Computed values

| compound | symmetry | case | functional | result |
|---|---|---|---|---|
| orthorhombic BaCuO$_2$ | Cmcm, orthorhombic | transition: Néel | HSE06 fit to orders | mean-field T_N from exchange constants fitted to magnetic orderings in HSE06 42 K; Curie-Weiss temperature from HSE06 energy mapping 39 K |
| tetragonal FeRuO$_4$ | I4$_1$md, tetragonal | transition: Néel | HSE06 fit to orders | mean-field T_N from exchange constants fitted to magnetic orderings in HSE06 711 K; Curie-Weiss temperature from HSE06 energy mapping -1065 K; width of the magnon spectrum from mapping HSE06 energies of magnetic orders onto a spin model 123 meV; spin-wave velocity v$_{sw}$ from exchange constants fitted to magnetic orders in HSE06 35.2 km s⁻¹ |